Relaxed structures from a DFT study of Mn on Hf's site in HfSiO4 (I41/amd)

They can include metastable forms, forms that only their symmetry keeps from distorting, and reference structures, such as a clean host or a free molecule. Many lattices were held, and may come from another functional. Learned potentials proposed many of the starting structures, and made any amorphous part.

A supercell with the defect (29 Hf, 1 Mn, 120 O and 30 Si atoms, charge -2, net moment 5 μB), relaxed in HSE06:
180
Lattice="9.8718 3.2906 8.9562 3.2906 -9.8718 -8.9562 -3.2906 9.8718 -8.9562" pbc="T T T"
O 0 0.359 -16.608
Si 0 1.645 -15.659
O 1.226 -1.682 -15.238
O 1.214 1.646 -14.552
Hf 3.282 1.645 -14.183
O 3.291 -0.431 -13.768
O 0.004 3.73 -13.097
Si 3.292 -1.644 -12.686
Hf 0 1.645 -12.694
O 2.08 -4.936 -12.286
O 2.077 1.643 -12.263
O 4.504 1.635 -12.276
O 2.074 -1.632 -11.611
O 4.509 -1.628 -11.611
Si 3.291 -4.934 -11.187
Si 3.295 1.641 -11.191
Hf 0.004 4.938 -11.2
O -0.003 0.43 -10.781
O 6.587 0.426 -10.781
O 6.567 2.845 -10.795
O 0.003 2.86 -10.782
O 3.292 -3.677 -10.153
O 3.289 -6.09 -10.078
O 3.294 0.43 -10.108
O 3.29 2.856 -10.112
Mn 3.292 -8.226 -9.702
Hf 3.289 -1.655 -9.697
Si 0 1.645 -9.703
Si 6.581 1.644 -9.704
Hf 3.301 4.934 -9.707
O 1.211 -1.645 -9.293
O 5.369 -1.643 -9.29
O -1.211 4.936 -9.293
O 1.215 4.939 -9.297
O 5.322 4.937 -9.252
O 5.381 -4.922 -8.611
O 1.215 1.643 -8.624
O 5.363 1.647 -8.628
O 7.781 1.632 -8.611
O -1.2 8.212 -8.61
Hf 3.291 -4.994 -8.231
Si 6.581 -1.645 -8.208
Hf 3.292 1.642 -8.205
Si 0.004 4.94 -8.214
Si 6.58 4.936 -8.218
O 3.29 -2.868 -7.812
O 3.292 -0.437 -7.792
O 3.277 3.719 -7.794
O 3.274 6.154 -7.794
O 3.291 -6.94 -7.652
O 6.591 -2.858 -7.127
O 6.571 -0.433 -7.127
O 0.002 3.722 -7.142
O 6.582 3.725 -7.119
O 0.01 6.149 -7.129
O 6.584 6.147 -7.12
Hf 6.574 -4.94 -6.716
Si 3.292 -1.665 -6.724
Hf 0 1.645 -6.712
Hf 6.588 1.65 -6.717
Si 3.289 4.937 -6.718
Hf -0.01 8.229 -6.715
O 2.064 -4.9 -6.282
O 4.521 -4.899 -6.281
O 2.085 1.642 -6.309
O 4.507 1.645 -6.319
O 8.641 1.608 -6.281
O 2.077 8.231 -6.305
O 4.505 8.222 -6.305
O 2.077 -1.657 -5.642
O 4.507 -1.666 -5.642
O 8.656 -1.624 -5.642
O 2.076 4.936 -5.637
O 4.504 4.947 -5.641
O 8.658 4.936 -5.596
Si 3.293 -4.926 -5.225
Hf 6.581 -1.645 -5.224
Si 3.3 1.643 -5.224
Si 9.87 1.636 -5.225
Hf 0 4.927 -5.222
Hf 6.59 4.936 -5.227
Si 3.291 8.226 -5.224
O 0 0.431 -4.853
O 0 2.859 -4.853
O 6.592 -6.149 -4.807
O 6.602 -3.72 -4.807
O 6.56 0.429 -4.807
O 6.57 2.858 -4.807
O 0.011 7.013 -4.807
O 6.581 7.012 -4.812
O 9.834 -3.705 -4.168
O 3.327 0.415 -4.168
O 3.327 2.871 -4.167
O 3.29 -3.72 -4.13
O 9.872 0.429 -4.13
O 9.868 2.851 -4.141
O 3.286 7.012 -4.144
O 3.295 9.44 -4.144
Si 6.601 -4.935 -3.725
Hf 9.876 -1.652 -3.732
Hf 3.286 -1.639 -3.732
Si 0 1.645 -3.746
Si 6.562 1.644 -3.725
Hf 3.287 4.926 -3.734
Si 6.58 8.225 -3.73
O 5.369 -1.656 -3.322
O 1.211 -1.645 -3.33
O 7.793 -1.635 -3.322
O 1.211 4.933 -3.329
O 5.368 4.946 -3.32
O 7.795 4.938 -3.307
O 1.286 1.645 -2.797
O 5.373 -4.935 -2.657
O 7.789 1.644 -2.657
O 5.363 8.21 -2.654
O 7.798 8.213 -2.655
O 7.804 -4.936 -2.637
O 5.359 1.646 -2.637
Hf 9.93 -4.936 -2.218
Si 6.581 -1.645 -2.24
Hf 3.233 1.645 -2.218
Hf 9.868 1.644 -2.244
Si 6.577 4.94 -2.235
Hf 3.291 8.227 -2.24
O 3.289 -2.864 -1.821
O 9.858 -2.845 -1.838
O 3.305 -0.445 -1.838
O 9.873 -0.427 -1.821
O 3.305 3.736 -1.839
O 3.285 6.156 -1.825
O 6.578 -2.857 -1.159
O 6.584 -0.434 -1.159
O 6.581 3.725 -1.156
O 6.578 6.151 -1.152
O 6.58 10.258 -1.197
Hf 6.571 1.647 -0.751
Si 3.292 -1.645 -0.745
Si 9.87 -1.645 -0.745
Si 3.291 4.938 -0.748
Hf 6.582 8.237 -0.741
O 11.026 -4.937 -0.371
O 2.137 1.646 -0.371
O 4.55 1.645 -0.296
O 8.657 1.642 -0.341
O 4.502 8.224 -0.334
O 8.652 -1.651 0.333
O 4.51 -1.64 0.332
O 11.072 -1.631 0.346
O 4.509 4.935 0.329
O 8.657 4.939 0.332
Hf 6.581 -1.645 0.748
Si 3.292 1.645 0.738
Si 9.868 1.641 0.742
Hf 6.581 11.575 0.725
Hf 6.579 4.94 0.751
O 6.582 9.449 1.144
O 6.598 0.427 1.162
O 6.595 2.862 1.162
O 6.58 7.019 1.164
O 3.288 0.434 1.836
O 9.861 0.432 1.828
O 3.29 2.856 1.837
O 9.87 2.859 1.814
Hf 9.882 -1.648 2.241
Si 6.583 1.644 2.238
Si 6.58 8.246 2.232
O 5.365 4.935 2.637
O 7.787 4.94 2.648
O 5.367 1.635 3.314
O 7.795 1.645 3.319
O 7.794 8.237 3.314
Hf 9.872 1.654 3.734
Si 6.571 4.938 3.732
O 9.861 -0.431 4.149
O 6.545 3.71 4.789
Hf 6.584 1.655 5.222
O 8.661 1.648 5.627
O 8.585 4.936 6.159
Si 9.871 1.644 6.726
O 9.873 2.8 7.834
